With DFT (r2SCAN), we obtain for Zr2Mn3Fe (Ama2) an avg. Bader vol. (Zr) of 15.6 Å^3, an avg. Bader vol. (Mn) of 16.0 Å^3 and an avg. Bader vol. (Fe) of 16.8 Å^3.
With r2SCAN+rVV10, we obtain for La2C (R-3m) an avg. Bader vol. (La) of 32.6 Å^3 and an avg. Bader vol. (C) of 17.7 Å^3.